Simulation summary

Hf3TaC2N2 [Cmmm] by DFT (PBEsol) → frequency of the lowest Γ-point optical mode (negative values denote imaginary frequencies) 81.10 cm^-1
Cd3HgS2Te2 [R3m] by DFT (PBEsol) → frequency of the lowest Γ-point optical mode (negative values denote imaginary frequencies) 18.32 cm^-1
CuBC4N4 [P-43m] by N12 → frequency of the lowest Γ-point optical mode (negative values denote imaginary frequencies) 101.5 cm^-1, average high-frequency dielectric constant 2.947, polarization-averaged long-wavelength refractive index 1.717, Δn (n_e − n_o) 0.000
lead cadmium tin sulfide PbCdSnS3 [P3m1] by vdW-DF3-opt1 → frequency of the lowest Γ-point optical mode (negative values denote imaginary frequencies) 54.91 cm^-1
delafossite copper indium oxide, +1.2% shear, axes [0001] and [1-100] by PBE0 → frequency of the lowest Γ-point optical mode (negative values denote imaginary frequencies) 125.8 cm^-1
scandium silver oxide ScAgO2 [P6_3/mmc], at p = 4 GPa by DFT (r2SCAN) → frequency of the lowest Γ-point optical mode (negative values denote imaginary frequencies) 15.49 cm^-1, average lattice thermal conductivity at 300 K 28.18 W/mK, phonon thermal conductivity κ_ph in the plane normal to c at 300 K 24.37 W/mK, phonon thermal conductivity along the c-axis at 300 K 35.80 W/mK, mean phonon thermal conductivity κ_ph at 300 K, excluding phonon-isotope scattering 28.32 W/mK
zinc gallium silicide Zn4GaSi [Pmmm] by DFT (PBEsol) → frequency of the lowest Γ-point optical mode (negative values denote imaginary frequencies) 56.79 cm^-1
WMo2S5Te [P3m1], (0001)-plane biaxial strain: +1%, cell clamped out of plane by r²SCAN+D3(BJ) → frequency of the lowest Γ-point optical mode (negative values denote imaginary frequencies) 21.85 cm^-1
Na2Au2Se3S [Amm2] by PET-OMat-S (machine-learned potential) → frequency of the lowest Γ-point optical mode (negative values denote imaginary frequencies) -32.31 cm^-1
PbZn3SeTe3 [Pmm2] by PET-MAD-S 1.6 (machine-learned potential) → frequency of the lowest Γ-point optical mode (negative values denote imaginary frequencies) 26.83 cm^-1
SrLaNaSSe2 [Cmcm], in the SrLaAgSSe2 lattice by PET-OMAD-S (machine-learned potential) → frequency of the lowest Γ-point optical mode (negative values denote imaginary frequencies) 38.49 cm^-1
Ta2V3Mo [R-3m] by SevenNet-0 (machine-learned potential) → frequency of the lowest Γ-point optical mode (negative values denote imaginary frequencies) 70.83 cm^-1
ordered Mg0.5Zn0.5Te [P-4m2] by DFT (r2SCAN) → frequency of the lowest Γ-point optical mode (negative values denote imaginary frequencies) 44.92 cm^-1, average high-frequency dielectric constant 6.237, polarization-averaged long-wavelength refractive index 2.497, Δn (n_e − n_o) -0.049
InB3Sb4 [Cm] by PET-OMat-S (machine-learned potential) → frequency of the lowest Γ-point optical mode (negative values denote imaginary frequencies) 35.04 cm^-1
half-Heusler HfPtGe [F-43m], +2.4% uniaxial strain along [001] by PET-OMAD-S (machine-learned potential) → frequency of the lowest Γ-point optical mode (negative values denote imaginary frequencies) 162.7 cm^-1, average lattice thermal conductivity at 300 K 15.72 W/mK, phonon thermal conductivity κ_ph in the plane normal to c at 300 K 15.93 W/mK, phonon thermal conductivity along the c-axis at 300 K 15.29 W/mK, mean phonon thermal conductivity κ_ph at 300 K, excluding phonon-isotope scattering 16.07 W/mK
ordered Cd0.75Zn0.25O [Pm], +1.8% shear, axes [001] and [010] by DFT (r2SCAN) → frequency of the lowest Γ-point optical mode (negative values denote imaginary frequencies) 46.76 cm^-1